DFT results

At the LAK level, Fe₈OsAl₆Si₉ (iron osmium aluminum silicide) [P1̄] shows a calculated offset of the lowest direct bandgap above the fundamental bandgap in the LAK meta-GGA of 0.08 eV.